Simulation summary

Within vdW-DF2, Ti4AuIn3 (space group P4/mmm, No. 123) (in the Zr4AuIn3 lattice) is found to have a density of states within about 0.2 eV of the Fermi level of 1.291 states/eV per atom.
Within BEEF-vdW, TaMoSe2Te2 (space group P3m1, No. 156) (+1.6% biaxial strain parallel to (0001), zero out-of-plane strain) is found to have a density of states within about 0.2 eV of the Fermi level of 0.509 states/eV per atom, an energy relative to the unstrained cell of 5.807 meV/atom and a mean in-plane stress, positive in tension of 2.330 GPa.